In2PbFeCl6 (R-3), -2.4% uniaxial strain along [11-20], other dimensions held by AM05 → density of states within about 0.2 eV of the Fermi level 0.744 states/eV per atom, spin polarisation near the Fermi level -100 %, largest spin moment on one atom 3.445 μB
Sc<sub>3</sub>Ru<sub>2</sub>Ga (No. 123), +1% equibiaxial strain in (001) by LDA → density of states within about 0.2 eV of the Fermi level 0.514 states/eV per atom
gamma′-Pt<sub>3</sub>Al, +1% equibiaxial strain in (111) by optB88-vdW → density of states within about 0.2 eV of the Fermi level 0.725 states/eV per atom, mean Fermi velocity 3.759 10⁵ m/s, energy relative to the unstrained cell 3.356 meV/atom, mean in-plane stress, positive in tension 3.471 GPa
Pt<sub>2</sub>Si<sub>3</sub> (No. 194) by AM05 → density of states within about 0.2 eV of the Fermi level 0.281 states/eV per atom
ZrV<sub>2</sub>C (No. 63) by LDA → density of states within about 0.2 eV of the Fermi level 0.775 states/eV per atom
bcc Hf by r2SCAN → density of states within about 0.2 eV of the Fermi level 1.840 states/eV per atom, mean Fermi velocity 3.961 10⁵ m/s
NiSi<sub>2</sub>P<sub>3</sub> (No. 44), uniaxial strain ∥ [001]: -1.5% by PBEsol → density of states within about 0.2 eV of the Fermi level 0.248 states/eV per atom, energy relative to the unstrained cell 1.417 meV/atom, uniaxial stress, positive in tension -1.639 GPa
FeV<sub>2</sub>S<sub>6</sub> (No. 12), +2% uniaxial deformation along [010], cell otherwise fixed by optPBE-vdW → density of states within about 0.2 eV of the Fermi level 0.406 states/eV per atom
AsSe<sub>2</sub> (No. 166), at the lattice parameters of SbSe<sub>2</sub> by HSE12s → density of states within about 0.2 eV of the Fermi level 0.655 states/eV per atom
WMo<sub>6</sub> (No. 12), +0.8% equibiaxial strain in (001) by PBEsol → density of states within about 0.2 eV of the Fermi level 0.627 states/eV per atom, energy relative to the unstrained cell 2.448 meV/atom, mean in-plane stress, positive in tension 3.439 GPa
Zr<sub>3</sub>N (No. 182) by r2SCAN (remark: doubtful: the average over energy may be far from the value at the Fermi level itself, and can even change the other way) → density of states within about 0.2 eV of the Fermi level 0.525 states/eV per atom
NbTa<sub>2</sub>VC<sub>3</sub> (No. 160) by OFR2 → density of states within about 0.2 eV of the Fermi level 0.455 states/eV per atom